DFT results

We ran HSE06 on Zr5TaRu8Ga2 (P2/m) (remark: doubtful: it includes the strain energy of another functional's geometry) and found that its mixing energy relative to Zr3Ru4Ga and Ta3Ru4Ga in the R-3m structure is -46.55 meV atom⁻¹.